Calculated properties

## one O2 molecule on free-standing monolayer 1H-WS2 with two S vacancies, one in each face and as close as they can be, in its physisorption well
r²SCAN+rVV10 results
remark: the molecule can also react with the sheet
O-O bond length in the molecule: 1.225 Å
maximum atomic displacement in the sheet: 0.00 Å
total spin magnetic moment: 2 μ_B